ScGe2SbTe5 (P3m1, no. 156), +0.5% uniaxial strain along [11-20] by rev-vdW-DF2 → average transverse strain -0.140 %
LiBaP (P-62m), +1.6% biaxial strain in the (0001) plane by MACE-MPA-0 (machine-learned potential) → softest optical mode frequency at q = 0 (negative if unstable) 55.61 cm^-1